DFT results

Zr2NiGe2 (C2/m), (10-1) surface, no spin by LDA -> surface energy per unit area 2.2 J m-2
Zr3Cu3O (Fd-3m) by r2SCAN+rVV10 -> total magnetic moment per atom 0.0 μB per atom
Pb2PtO6 (Pnnm) by r2SCAN -> E_form -0.9 eV per atom
NbNiSi (Pnma), (210) surface by RPBE -> ΔE_N (RPBE) -1.01 eV
Bi5Al3Br12 (R-3c) by r2SCAN -> total magnetic moment per atom 0.0 μB per atom
Bi3NbO7 (C222_1) by HSE06 -> total magnetic moment per atom 0.0 μB per atom
hexagonal SrNiO3 (P63/mmc) by r2SCAN+U+rVV10, without spin-orbit coupling, averaged at 300 K, over all directions -> average hole effective mass 1.92 mₑ
AgAlS2 (P3m1) by r2SCAN -> electron effective mass for density of states calculations 0.30 mₑ, hole DOS mass 3.64 mₑ, smallest vertical gap to the next band up among states near the conduction band edge 2.93 eV, electron effective mass in the lightest direction 0.19 mₑ, electron effective mass in the heaviest direction 0.33 mₑ, magnitude of the exchange splitting of the conduction band edge 0.00 eV
Sr4Bi3 (I-43d) by r2SCAN+rVV10 -> calculated band gap 0.0 eV
Pb3TiO5 (Pmmn) by HSE06 -> calculated band gap 3.4 eV
BaMg8Hg15Cd8S32(102) surface (I-4) by r2SCAN -> surface energy per unit area 0.4 J m-2
distorted infinite-layer CaFeO2 by r2SCAN (on a learned potential's structures, which DFT didn't relax again where its forces were small, with any size correction from that potential's own relaxations) -> migration energy E_m of Cu_i along the easiest route 0.579 eV
CeRh3B2(10-12) surface (P6/mmm) by r2SCAN -> E_vac − E_F 3.6 eV
Rb2AgNbSe4 (Fddd) by r2SCAN+rVV10 -> E_form -1.1 eV per atom
ordered AgGaSe0.5S1.5 (C2) by r2SCAN+rVV10 -> elastic shear modulus 15 GPa, Young's modulus of elasticity 43 GPa
FeCo6 (I4/mmm) by r2SCAN -> compression modulus 204 GPa
La3InTe6 (Cmc2_1) by r2SCAN -> ρ_calc 5.76 g cm⁻³, decomposition energy ΔE_d (compound minus competing phases) 22 meV/atom, cohesive energy per atom 4.29 eV per atom
SnTe2(0001) surface (P-3m1) by r2SCAN+rVV10 -> E_vac − E_F 5.2 eV
MgBeSi2P4 (C2) by r2SCAN+rVV10 -> E_form -0.5 eV per atom
Ac2O3 (P-3m1) by r2SCAN -> compression modulus 108 GPa
Cu2HgGeTeSe3 (Cm) by r2SCAN+rVV10 -> total magnetic moment per atom 0.0 μB per atom
O3-NaCrO2 by r2SCAN+rVV10 -> ρ_calc 4.44 g cm⁻³, decomposition energy ΔE_d (compound minus competing phases) -151 meV/atom, cohesive energy per atom 4.98 eV per atom
BiV47N24(110) surface (Cm) by r2SCAN -> surface energy per unit area 2.4 J m-2
Au5Pb (P-62m) by r2SCAN+rVV10 -> atomic volume 20 Å³/atom
CuAlTeS (Cc), neutral missing S atom, at the S-rich extreme by r2SCAN+rVV10 -> formation energy E_f 3.4 eV
Ra2Sn (Pnma) by r2SCAN -> total magnetic moment per atom 0.0 μB per atom
Ta8B11 (Imm2) by r2SCAN -> ρ_calc 13.22 g cm⁻³, decomposition energy ΔE_d (compound minus competing phases) 18 meV/atom, cohesive energy per atom 7.69 eV per atom, DOS(E_F) 0.23 per eV per atom
Fe7Al3(510) surface (C2/m) by r2SCAN -> adsorption energy E_ads of H at the r2SCAN level -0.94 eV, adsorption energy E_ads of S at the r2SCAN level -2.20 eV, r2SCAN-calculated ΔΔE_ads(H − S) 1.27 eV
ordered LiIn0.5Al0.5Te2(100) surface (I-4) by r2SCAN+rVV10 -> surface energy per unit area 0.6 J m-2
FeSi-type PdAl by LDA -> E_form -1.0 eV per atom [experiment: PdAl (phase not stated): formation enthalpy -180 kJ/mol]
TlAs(100) surface (C2/m) by RPBE -> E_vac − E_F 3.1 eV
Zr2TiRh3(001) surface (Immm) by PET-MAD, on structures that it relaxed and DFT didn't (remark: on (001), next to Rh and Zr) -> ΔE‡(CO* dissociation, MLIP//MLIP) 1.18 eV, E_TS for CO dissociation (relaxed and evaluated with an ML potential) -0.45 eV, dissociative adsorption energy of CO with fragments on neighboring sites, relaxed and evaluated with a machine-learned potential -1.78 eV